* cubic strontium hexafluorozirconate in Fm-3m: DFT (r2SCAN) (remark: doubtful) orientationally averaged effective hole mass (harmonic average) 6.111 m_0